r²SCAN+rVV10, against HSE06's band edges gives Ag on Cd's site in CdSiP2 [Pna21] a Ag's acceptor level above the valence-band top of 0.11 eV and a defect's deepest level, from the nearer band edge of 0.11 eV.